Simulation summary

[r²SCAN] Pt3PbSn5 (space group Imm2): volume per atom = 23.2 A^3/atom
[the study of a defect (r²SCAN+rVV10, against HSE06's band edges, with one trapped carrier's self-interaction removed)] GeSO6Se (space group P2_13), As on the Se site: dopant formation energy at mid-gap = 1.00 eV
[derived from a search for surface states (r²SCAN)] Al4Ge3O12 (space group I222) (remark: may differ on a face or cut of like energy): semi-local surface gap normalised to the bulk value, Eg,surf/Eg,bulk = 86 %
[r²SCAN] RuRe5N2 (space group Pmc2_1): shear modulus G = 213 GPa, elastic modulus = 545 GPa
[r²SCAN] FeMn3Nb4 (space group Im-3m): volume per atom = 14.3 A^3/atom
[r²SCAN+rVV10] Zr2Hf2Y3CsN8 (space group R-3m): signed distance to the hull of all other phases (positive above) = 43 meV/atom, cohesive energy (E_coh) = 6.70 eV/atom, density of states at the Fermi level = 0.15 per eV per atom
[r²SCAN+rVV10] AlBe2CuTe4 (space group I-42m): enthalpy of formation = -0.41 eV/atom
[r²SCAN] IrOsZr2Sb2 (space group P-4m2): calculated density = 10.53 g/cm^3, cohesive energy (E_coh) = 6.08 eV/atom, density of states at the Fermi level = 0.921 per eV per atom
[r²SCAN] Ti6O11 (space group C2/m): enthalpy of formation = -3.27 eV/atom; vs measured: Ti6O11 (P-1): formation enthalpy -5248.1 kJ/mol, or -3.1996 eV/atom (298 K)
[r²SCAN] NbZr3As4 (space group Pm-3m), (100) face: specific surface energy = 0.70 J/m²
[r²SCAN] Mo7TaGe8Si8 (space group P4mm): volume per atom = 15.1 A^3/atom
[HSE06+D3] ReTeSeCl4 (space group I-4): volume per atom = 26.6 A^3/atom
[r²SCAN+rVV10] HfTe4 (space group P4/mcc), (110) face: specific surface energy = 0.29 J/m²
[r²SCAN+rVV10] MoIn26P27 (space group F-43m): calculated density = 4.75 g/cm^3, cohesive energy (E_coh) = 3.47 eV/atom
[RPBE] LaTl7 (space group Fm-3m), (111) surface, slab: large (remark: relaxed again to a volume 9% larger than its try's): DFT (RPBE) adsorption energy for H* = 0.25 eV, *CO adsorption energy ΔE from RPBE = -0.56 eV, ΔE_H* − ΔE_CO* from RPBE = 0.81 eV
[r²SCAN+rVV10] Ta2Zr4BeBr12 (space group P-1), (10-3) face: specific surface energy = 0.26 J/m²
[GGA-PBEsol] MoNbAs2S4 (space group P2_1/c): volume per atom = 18.7 A^3/atom
[r²SCAN] SnLaGe (space group Cmcm): K0 = 64 GPa
[r²SCAN] CuLaO3 (space group Im-3), (100) face (remark: perhaps lowered by a distortion): specific surface energy = 1.46 J/m²
[the study of doping limits (r²SCAN, against HSE06's band edges)] In8Ga24BiP31 (space group R3m): p-type Fermi-level pinning energy above the valence-band maximum = -0.36 eV, n-type Fermi-level limit below EC = 0.11 eV
[r²SCAN+rVV10] HgP6ON10 (space group C2/m): enthalpy of formation = -0.57 eV/atom
[r²SCAN] Zr7C6 (space group R-3): enthalpy of formation = -0.99 eV/atom
[r²SCAN+rVV10] Be3ZnCd4S8 (space group P-4): volume per atom = 19.6 A^3/atom
[r²SCAN] kesterite ZnAg2SiSe4: calculated density = 5.38 g/cm^3, signed distance to the hull of all other phases (positive above) = 6 meV/atom, cohesive energy (E_coh) = 3.22 eV/atom
[r²SCAN] TiSr4O6 (space group R-3c): K0 = 104 GPa
[r²SCAN] Ta4C3 (space group R3m): K0 = 299 GPa
[r²SCAN] CdSr2S3 (space group P-3m1), (01-13) face: specific surface energy = 0.47 J/m²
[HSE] PtCs2Te3 (space group P2_1/m): calculated Eg (direct) = 1.52 eV, calculated band gap including spin-orbit coupling = 1.45 eV
[RPBE] Ga2Nb (space group I4_1/amd), (001) face, slab: large: DFT (RPBE) adsorption energy for H* = -0.24 eV
[r²SCAN] Nb4MoO13 (space group Pm): K0 = 134 GPa
[r²SCAN] Ta2Si3As (space group Pmma): K0 = 178 GPa
[r²SCAN] CsIr2Al9 (space group P4/mbm): K0 = 49 GPa